DFT results

| crystal | case | method | remark | result |
|---|---|---|---|---|
| α-quartz SiO2(10-10) with 7.6 vicinal silanols per 100 Å² | etch step (*O)Si(OH)3 + H2O(g) → *OH + Si(OH)4(g) (H2O breaking the last Si-O back bond; once the site has reacted with 2 H2O), simulation box with 1.31 nm² in-plane area | r2SCAN+rVV10 | this method missed its lab check on barriers | activation barrier (from the adsorbed state) 1.44 eV; transition-state energy (relative to the separated reactants) 0.63 eV; reverse barrier (from the adsorbed products) 0.91 eV; overall barrier (largest rise from any state to a later one, desorption included) 1.60 eV |
| solid Cr(C6H5Cl)(CO)3 (C6H5Cl has SMILES Clc1ccccc1) | crystal of discrete molecules, P212121, 4 f.u. per primitive cell | PBE0-D4//rev-vdW-DF2 | the same calculation in rev-vdW-DF2 missed its lab check on differences between like compounds | static sublimation energy (no vibrations) 103.1 kJ/mol; sublimation enthalpy at 298 K 97.1 kJ/mol; D4 dispersion part of the static sublimation energy 90.5 kJ/mol |